Computed values

IrBa₆O₂ (C2/m) | DFT-PBEsol | formation energy -1.17 eV per atom
InTi₂S (R3̄m) | DFT-HSE06 | formation energy -0.81 eV per atom
SnZrCa₂P₃N (Pm) | DFT-HSE06 (remark: doubtful: it includes the strain energy of another functional's geometry) | formation energy -0.86 eV per atom
MnPt2Zn8 (Immm) | DFT-HSE06 (remark: not the ground state; doubtful: it includes the strain energy of another functional's geometry) | formation energy -0.33 eV per atom
RhCaSi (P4/nmm) | DFT-PBEsol | formation energy -0.87 eV per atom
Ni₂MoSi₂ (P4/mbm) | DFT-HSE06 (remark: doubtful: it includes the strain energy of another functional's geometry) | formation energy -0.47 eV per atom
Ga₂Ni₄Y₂Sr (C2/m) | DFT-PBEsol | formation energy -0.48 eV per atom
AlZn₃La (I4mm) | vdW-DF-cx (remark: doubtful: it includes the strain energy of another functional's geometry) | formation energy -0.35 eV per atom
PVS₄ (C2/m) | rVV10 | formation energy -0.59 eV per atom
PdCo₃Fe₂ (P3m1) | PET-OMat-S (machine-learned potential) | formation energy 0.08 eV per atom
Cu₃LaGe₂ (P6₃/mmc) | DFT (LDA) (remark: doubtful: it includes the strain energy of another functional's geometry) | formation energy -0.36 eV per atom
PtIrW₂ (P4/mmm) | PET-OMat-S (machine-learned potential) | formation energy -0.25 eV per atom
AlGaZn₂La (Imm2) | r2SCAN+SOC | formation energy -0.54 eV per atom
PtPd₂CoSe₆ (R3̄) | DFT-PBEsol | formation energy -0.27 eV per atom
VNbO₅ (Pnma) | DFT-r2SCAN | formation energy -2.72 eV per atom
TaZr₂Se₅Te (Cm) | MACE-MPA-0 (machine-learned potential) (remark: doubtful: it includes the strain energy of another functional's geometry) | formation energy -1.07 eV per atom